Calculated properties

Task: estimate the MACE-MPA-0 (machine-learned potential) result for Al3BCPt3 (space group Amm2, No. 38) (remark: doubtful: it relaxed to a cell whose proportions differ from the given one's by over 8%).
Answer: volume 15.8 Å³ per atom